Calculations on Li3SbTe3 (space group No. 33) with G0W0@r2SCAN yield a calculated G₀W₀ gap of 2.56 eV.

With G0W0@r2SCAN, we obtain for AlGa2S4 (space group No. 164) a calculated G₀W₀ gap of 3.05 eV.

With G0W0@r2SCAN, we obtain for Cs3SnF5 (space group Ibam) a calculated G₀W₀ gap of 4.73 eV.

With G0W0@r2SCAN, we obtain for KGaO2 (space group I-42d) (against: CdTe) a calculated G₀W₀ gap of 5.72 eV.